Compound  Space group  Case  Theory  Remark  Result
RhCo  P-3m1  (10-10) surface, 9.0 Å film  SOGGA  -  density of electronic states g(E) within roughly 0.2 eV on either side of the Fermi level 1.447 states/eV per atom; DOS spin polarization near EF -25.03 %; highest spin moment of any atom 1.854 Bohr magnetons
K2LiGaAs2  Cmce  (110) surface, 14.4 Å film  GAM  doubtful: it includes the strain energy of another functional's geometry  γ_surf 0.32 J/m^2
Ni3GeSe4(1 0 0)  I-42m  t_film = 13.4 Å  HISS  doubtful: it includes the strain energy of another functional's geometry  γ_surf 0.51 J/m^2
Cs2AuBi  Cmcm  neutral Au_Cs, 32-atom supercell, referenced to the pure elements  BEEF-vdW  doubtful: it includes the strain energy of another functional's geometry  energy of formation 0.78 eV
Pb4SnS5  R-3m  -  PET-OMat-S (machine-learned potential)  -  heat of formation -0.53 eV per atom
Pd2InSb  P-6m2  Ga_In, 1 of 8 replaced  optB88-vdW  -  density of electronic states g(E) within roughly 0.4 eV on either side of the Fermi level 0.492 states/eV per atom
Ca4Mg(0 0 1)  P-421c  t_film = 15.4 Å  MEAM (force field)  -  γ_surf 0.53 J/m^2
PdAu2Sn2  C2/c  neutral Pd_i, 30 atoms/cell  DFT-r2SCAN  -  largest atomic shift in the host crystal 0.633 angstrom